Calculated properties

Within DFT (LDA), Co$_{4}$Ga$_{5}$Rh (space group P4/mmm) is found to have a near-Fermi-level density of states (DOS, window half-width ≈ 0.2 eV) of 0.600 states/eV per atom and a highest spin moment of any atom of 0.005 Bohr magnetons.

Within r²SCAN+SOC, magnesium germanide (Mg$_{2}$Ge) (space group P$\bar{6}$2m) is found to have a near-Fermi-level density of states (DOS, window half-width ≈ 0.2 eV) of 0.178 states/eV per atom.

Within DFT-PBEsol, a slab model of the (110) surface of Ag$_{2}$RhSr$_{4}$ (about 13 Å thick (on the ordered crystal's own axes), with Ba for the outermost Sr) is found to have a near-Fermi-level density of states (DOS, window half-width ≈ 0.2 eV) of 0.686 states/eV per atom.

Within rev-vdW-DF2, a (11$\bar{2}$0)-oriented GaTiZn surface (space group P$\bar{6}$m2) (16.7 Å film) is found to have a near-Fermi-level density of states (DOS, window half-width ≈ 0.2 eV) of 0.544 states/eV per atom.

a (11$\bar{2}$0)-oriented AuBiIn surface (space group P6$_{3}$mc) (4.5 Å film) was studied in DFT-r2SCAN, where its near-Fermi-level density of states (DOS, window half-width ≈ 0.2 eV) equals 0.700 states/eV per atom.

Within mBEEF, the (100) surface of NbFeNiGa (space group I-4m2) (7.7 Å film) is found to have a near-Fermi-level density of states (DOS, window half-width ≈ 0.2 eV) of 0.908 states/eV per atom.

Within DFT-HSE06, a (110)-oriented Ag$_{5}$CaLa$_{4}$ surface (space group P4/mmm) (10.5 Å film) is found to have a near-Fermi-level density of states (DOS, window half-width ≈ 0.2 eV) of 0.754 states/eV per atom.

Within DFT-HSE06, a slab model of the (010) surface of gallium (Ga) (about 12 Å thick, with Al for the outermost Ga) (remark: doubtful) is found to have a near-Fermi-level density of states (DOS, window half-width ≈ 0.2 eV) of 0.428 states/eV per atom.

The (110) surface of Fe2PtAu (space group P4/mmm) (3.8 Å film) was studied in DFT-PBEsol, where its near-Fermi-level density of states (DOS, window half-width ≈ 0.2 eV) equals 0.913 states/eV per atom, its spin polarization near E$_{F}$ equals -63.75 % and its highest spin moment of any atom equals 2.986 Bohr magnetons.

Within MS-B86bl, a (110)-oriented Ag$_{2}$Ba$_{3}$Mg surface (space group P4/mmm) (11.4 Å film) is found to have a near-Fermi-level density of states (DOS, window half-width ≈ 0.2 eV) of 1.104 states/eV per atom.

Within vdW-DF3-opt2, a (11$\bar{2}$0)-oriented Ag$_{2}$Ca$_{2}$Ge$_{2}$La surface (space group R$\bar{3}$m) (11.4 Å film) is found to have a near-Fermi-level density of states (DOS, window half-width ≈ 0.2 eV) of 0.494 states/eV per atom.

a (110)-oriented CoPdTi$_{2}$ surface (space group P4/mmm) (9.9 Å film) was studied in DFT-PBEsol, where its near-Fermi-level density of states (DOS, window half-width ≈ 0.2 eV) equals 1.196 states/eV per atom, its spin polarization near E$_{F}$ equals 2.15 % and its highest spin moment of any atom equals 0.070 Bohr magnetons.

Within MVS, the (110) surface of Hf3Se (space group I-4) (15.3 Å film) is found to have a near-Fermi-level density of states (DOS, window half-width ≈ 0.2 eV) of 0.707 states/eV per atom.

a (110)-oriented HfN$_{5}$VZr$_{3}$ surface (space group I4mm) (6.7 Å film) was studied in DFT-r2SCAN (remark: not the ground state), where its near-Fermi-level density of states (DOS, window half-width ≈ 0.2 eV) equals 0.256 states/eV per atom, its spin polarization near E$_{F}$ equals -5.23 % and its highest spin moment of any atom equals 1.644 Bohr magnetons.

In2AuCoSb2 (space group R-3m) was studied in r²SCAN+rVV10, where its near-Fermi-level density of states (DOS, window half-width ≈ 0.2 eV) equals 0.439 states/eV per atom.

a (10$\bar{1}$1)-oriented Ag$_{2}$Pd$_{3}$Y$_{3}$ surface (space group P6$_{3}$/mcm) (4.4 Å film) was studied in DFT-r2SCAN, where its near-Fermi-level density of states (DOS, window half-width ≈ 0.2 eV) equals 0.551 states/eV per atom.

Within DFT-HSE06, Z phase (CrNNb) is found to have a near-Fermi-level density of states (DOS, window half-width ≈ 0.2 eV) of 0.308 states/eV per atom.

RhAg3Zn4 (space group P4/mmm) was studied in DFT-r2SCAN, where its near-Fermi-level density of states (DOS, window half-width ≈ 0.2 eV) equals 0.245 states/eV per atom.

Within DFT-PBEsol, a (101)-oriented AlCr$_{4}$V surface (space group P4/mmm) (10.9 Å film) is found to have a near-Fermi-level density of states (DOS, window half-width ≈ 0.2 eV) of 0.918 states/eV per atom, a spin polarization near E$_{F}$ of 3.33 % and a highest spin moment of any atom of 0.380 Bohr magnetons.

Within v2-sregTM, AlPd$_{2}$Sr (space group Pmmn) is found to have a near-Fermi-level density of states (DOS, window half-width ≈ 0.2 eV) of 0.342 states/eV per atom.

a (110)-oriented Au$_{2}$GaMn surface (space group Fm$\bar{3}$m) (4.5 Å film) was studied in PBEsol+SOC, where its near-Fermi-level density of states (DOS, window half-width ≈ 0.2 eV) equals 0.474 states/eV per atom, its highest spin moment of any atom equals 4.066 Bohr magnetons and its maximum on-site orbital magnetic moment (absolute value) equals 0.018 Bohr magnetons.

The (111) surface of CuSn2 (space group Fm-3m) (14.8 Å film) was studied in DFT-HSE06 (remark: doubtful), where its near-Fermi-level density of states (DOS, window half-width ≈ 0.2 eV) equals 0.401 states/eV per atom.

Within DFT-PBEsol, a slab model of the (110) surface of ordered PdIn$_{0.5}$Al$_{0.5}$ (about 9 Å thick, with Hf for the outermost Al) is found to have a near-Fermi-level density of states (DOS, window half-width ≈ 0.2 eV) of 0.592 states/eV per atom.

Within r²SCAN+SOC, the (10-10) surface of La6IrSn2 (space group P-62m) (22.0 Å film) is found to have a near-Fermi-level density of states (DOS, window half-width ≈ 0.2 eV) of 0.995 states/eV per atom.

a (11$\bar{2}$0)-oriented InPd$_{2}$Sr surface (space group R$\bar{3}$m) (11.5 Å film) was studied in DFT-r2SCAN, where its near-Fermi-level density of states (DOS, window half-width ≈ 0.2 eV) equals 0.529 states/eV per atom.

Within rMS-RPBEl, the (101) surface of HfTi3Mn2 (space group P4/mmm) (8.6 Å film) (remark: doubtful) is found to have a near-Fermi-level density of states (DOS, window half-width ≈ 0.2 eV) of 0.836 states/eV per atom, a spin polarization near E$_{F}$ of -16.67 % and a highest spin moment of any atom of 3.937 Bohr magnetons.

a (100)-oriented CoGe$_{2}$Y surface (space group Cmcm) (10.2 Å film) was studied in DFT-r2SCAN, where its near-Fermi-level density of states (DOS, window half-width ≈ 0.2 eV) equals 0.741 states/eV per atom.

The (100) surface of La2ScGe2 (space group P4/mbm) (14.9 Å film) was studied in DFT-HSE06, where its near-Fermi-level density of states (DOS, window half-width ≈ 0.2 eV) equals 0.498 states/eV per atom.

Within AM05, a (001)-oriented BaPdSn surface (space group P2$_{1}$3) (10.6 Å film) is found to have a near-Fermi-level density of states (DOS, window half-width ≈ 0.2 eV) of 0.607 states/eV per atom.

Within DFT-HSE06, a (10$\bar{1}$0)-oriented MoRh$_{2}$Ti$_{3}$ surface (space group P$\bar{3}$m1) (11.3 Å film) is found to have a near-Fermi-level density of states (DOS, window half-width ≈ 0.2 eV) of 0.278 states/eV per atom.

Within r²SCAN+SOC, Ag$_{3}$AuMg (space group Cmcm) is found to have a near-Fermi-level density of states (DOS, window half-width ≈ 0.2 eV) of 0.287 states/eV per atom.

Within DFT-PBEsol, the (100) surface of Nb2Co2In (space group P4/mbm) (7.0 Å film) is found to have a near-Fermi-level density of states (DOS, window half-width ≈ 0.2 eV) of 0.979 states/eV per atom.